Computed values

Compound; Symmetry; System; Theory; Remark; Result
Mg2Zn6S6SeTe; Cm; -; PBEsol; -; "m_h* (harmonic average over directions) 0.450 m0; energy relative to the composition-weighted average of Zn8S6SeTe and Mg8S6SeTe in their Cm forms 38.16 meV per atom"
CdH8Mg3; Cmmm; -; PBEsol; -; m_h* (harmonic average over directions) 0.809 m0
AlInO6Sc2; Cm; -; PBEsol; -; m_h* (harmonic average over directions) 2.056 m0
GeLi2S2Se; Cc; -; PBEsol; -; m_h* (harmonic average over directions) 1.285 m0
CaH6OsSr; F-43m; -; PBE; doubtful; m_h* (harmonic average over directions) 6.206 m0
Ga2HfMoO8; Cm; -; WC; doubtful; m_h* (harmonic average over directions) 4.554 m0
SSeZr; P3m1; 2D slab, 5-layer slab; r2SCAN+D3(BJ); -; m_h* (harmonic average over directions) 0.246 m0
GeHf2O8Sn; I-4m2; -; PBE; doubtful; m_h* (harmonic average over directions) 1.668 m0
Li4O6TiZr; C2; -; PBE+U; doubtful; m_h* (harmonic average over directions) 1.401 m0
I6LiNaO16; P-4; -; AM05; doubtful; m_h* (harmonic average over directions) 3.572 m0
Al3AsInP2Sb; Pm; -; r2SCAN; -; "m_h* (harmonic average over directions) 0.246 m0; highest Γ-point phonon frequency of the simulation cell 421.9 1/cm; energy relative to the composition-weighted average of In4P2AsSb and Al4P2AsSb in their Pm forms 10.28 meV per atom"
Na2SrGeS4; I-42m; -; LDA; -; m_h* (harmonic average over directions) 1.172 m0
HfS10Sn4; C2/m; 2D slab, layer count 1; r2SCAN+rVV10; doubtful: the k-mesh, or the interpolation on it, may be too coarse; m_h* (harmonic average over directions) 0.386 m0
BN; Fmm2; sheet, 3 layers; rev-vdW-DF2; -; m_h* (harmonic average over directions) 0.707 m0
monoclinic CNa2O3; -; -; r2SCAN+D3(BJ); doubtful; m_h* (harmonic average over directions) 3.046 m0
N2SiSr; Cmce; -; GLLB-SC; -; m_h* (harmonic average over directions) 1.091 m0
GeN6Si2Zn3; C2/m; -; LDA; -; m_h* (harmonic average over directions) 0.745 m0
K2MgZnF6; Fm-3m; -; LDA; doubtful; m_h* (harmonic average over directions) 3.494 m0
InN5Sc4; I4/mmm; -; r2SCAN; -; m_h* (harmonic average over directions) 0.389 m0
In3Ga3Al2N8; Cm; -; PBE; -; m_h* (harmonic average over directions) 0.398 m0
GeO; P4/nmm; 2D slab, 3-layer slab; r2SCAN+rVV10; -; m_h* (harmonic average over directions) 1.625 m0
MgCd2Zn2Te5; R3m; -; LDA; -; m_h* (harmonic average over directions) 0.210 m0
3R-MoS2; R3m; 2D slab, layer count 1; vdW-DF2; -; m_h* (harmonic average over directions) 2.328 m0
Sn2GeS3Se3; P31m; -; r2SCAN+D3(BJ)-ATM; doubtful; m_h* (harmonic average over directions) 0.623 m0